## LiMgH$_{3}$ (space group R3)
GW (G0W0@r2SCAN) results
calculated electronic band gap: 5.67 eV